Simulation summary

* Al3Ru2 (I4/mmm), vacancy-mediated Mo diffusion, on the Ru sublattice, in a pair with one Ru vacancy: RPBE on r²SCAN geometries (remark: not checked against measurements) solute-vacancy binding energy (positive if they attract) 0.25 eV
* scandium trialuminide (Al3Sc) (Pm-3m), vacancy-mediated Be diffusion, on the Al sublattice, in a pair with one Al vacancy: r²SCAN (remark: not checked against measurements) solute-vacancy binding energy (positive if they attract) -0.05 eV